With DFT (r2SCAN), we obtain for a random solid solution of TeS$_{0.25}$O$_{1.75}$ in P4$_{1}$2$_{1}$2, #92 an average volume per atom of 17.1 Å³ per atom.
Calculations on Fr2KI3 in P-3m1 with r²SCAN+rVV10 yield an average volume per atom of 53.6 Å³ per atom.